Computed values

TiTaAl4 in I-4m2, neutral aluminum vacancy (VAl) (next to 8 Al and 4 Ta), calculated in a cell of 24 atoms by DFT-PBEsol => density of states within about 0.4 eV of the Fermi energy 0.488 states/eV per atom
Si3GeC4 in Amm2 by GFN1-xTB (tight binding) => bulk modulus K 184 GPa
Sr2AgAl(010) surface in P2_1/m, thickness t = 4.7 Å by r2SCAN+SOC => calculated E_gap 0.00 eV
Fe3As in Pm-3m by MS-B86bl => density of states within about 0.2 eV of the Fermi energy 0.641 states/eV per atom, average vF 4.073 10⁵ m/s, DOS spin polarization near EF -14.84 %, max. atomic spin moment ms 2.567 μB
Sc6CuTeSe in P-6 by DFT-r2SCAN => bulk modulus K 78 GPa
Hf2CoSn(010) surface in P2_1/m, thickness t = 7.2 Å by DFT-HSE06 => WF 3.94 eV
Na3Sr3AsPSb in P-6 by DFT-HSE06 => volumetric mass density 3.700 g/cm^3, average distance from each atom to its closest neighbor 3.098 Å, unit-cell edge length a 7.898 Å, c-axis lattice parameter 4.648 Å, average bond length from P to its 9 closest atoms 3.186 Å, average bond length from As to its 9 closest atoms 3.221 Å
PtCu3 in Fmmm by DFT-PBEsol => atomic volume 12.4 Å^3/atom